DFT results

PET-OMAD-S (machine-learned potential) run on WRuCN (space group #31) finished: formation energy = 0.04 eV atom⁻¹
HSE run on La2Y2O4TeSe (space group Amm2) finished: computed E_gap = 2.85 eV
HSE run on Ta2NbMo3 (space group R-3m) finished: computed E_gap = 0.00 eV
r²SCAN run on MgPbSn2Te4 (space group P2/m), +1.5% biaxial strain in the (001) plane finished: lowest zone-centre optic mode frequency (negative when imaginary) = -29.51 cm-1
r²SCAN run on SnSi3Ge4 (space group P3m1), at 1.5 GPa (remark: without LO-TO splitting) finished: top zone-centre optical mode = 465 cm-1
GGA-PBEsol run on InKSiGeO6 (space group #5) finished: formation energy = -2.10 eV atom⁻¹
r2SCAN+rVV10 run on Mo2TiS4Se2 (space group #164) finished: atomic volume = 19.2 Å³ per atom
r²SCAN run on GaYTe2 (space group #38) finished: bulk modulus B = 55 GPa
GGA-PBEsol run on AgSn (space group I41/amd) finished: (ρλ)_ab = 11.38 10⁻¹⁶ Ω m², product of resistivity and electron mean free path along the c direction = 9.100 10⁻¹⁶ Ω m²
LDA run on SnGeSi6 (space group Pm) finished: atomic volume = 21.2 Å³ per atom
MACE-MPA-0 (machine-learned potential) run on W2TaVC4 (space group R-3m) finished: isotropic shear modulus μ (Hill approximation) = 151.3 GPa, isotropic Young's modulus in the Voigt–Reuss–Hill (VRH) scheme = 399.1 GPa, elastic tensor component C11 = 560.1 GPa, elastic tensor component C12 = 265.2 GPa, elastic tensor component C13 = 286.8 GPa, elastic tensor component C33 = 508.6 GPa
HSE run on HfBa2S4 (space group #139) finished: computed direct band gap = 1.415 eV